At the r2SCAN on r2SCAN+rVV10 geometries level, γ-InSe (R3m) with Zn on 2% of the In sites (3.4×10²⁰ cm⁻³) (bulk layered crystal, periodic array of neutral dopants, site beside 3 Se and 1 In (in its layer's lower half, along z), at the undoped r2SCAN+rVV10 lattice, site symmetry 3m, no spin-orbit coupling) (remark: not checked against measurements; another form is close in energy, and other methods may prefer it) shows an E_VBM − EF of 0.220 eV and a height of the conduction-band minimum (CBM) above the Fermi energy of 1.005 eV.